Simulation summary

With r²SCAN+rVV10, we obtain for ZnB₂F₈ (space group C2/m) a bulk elastic modulus of 21 GPa.
Calculations on ZrGeSe₃S (space group Cmc2₁) with r²SCAN+rVV10 yield a bulk elastic modulus of 31 GPa.